[DFT-PBEsol] single Rh adatom at an A step (with a square microfacet) of Hf(0001): distance to the nearest Hf atom (at the step's foot) = 2.56 Å, magnitude of its Hirshfeld spin moment (at the step's foot) = 0.00 μB